First-principles data

cubic MgPt6Pd in Fm-3m, #225 by LDA -> bulk modulus 261 GPa
orthorhombic Sc2SSe2 in Immm, #71 by r²SCAN -> bulk modulus 56 GPa
rhombohedral ordered In0.2Ga0.8As in R3m, #160 by GFN1-xTB (tight binding) -> bulk modulus 58 GPa
ZnThBr6 in C2/m by PET-MAD-S 1.6+D3(BJ) (machine-learned potential) -> bulk modulus 16 GPa
monoclinic Na2LaInTe4 in P2/m, #10 by MACE-MPA-0 (machine-learned potential) -> bulk modulus 20 GPa
monoclinic ordered Mo1.5W1.5Pt in C2, #5 by PBEsol -> bulk modulus 295 GPa
tetragonal Nb2Ru in I4/mcm, #140 by PBEsol -> bulk modulus 215 GPa
Rb3NaI8 in Cm by PBEsol -> bulk modulus 10 GPa
InGa3AlAs5 in R3m by SevenNet-l3i5 (machine-learned potential) -> bulk modulus 57 GPa
rhombohedral Ga7P3As3Sb in R3m, #160 by MACE-MPA-0 (machine-learned potential) -> bulk modulus 68 GPa
GaAlB2N4 in Amm2 by PBEsol -> bulk modulus 267 GPa
CsRb2Au3Bi2 in R-3m by PET-OMAD-S+D3(BJ) (machine-learned potential) -> bulk modulus 27 GPa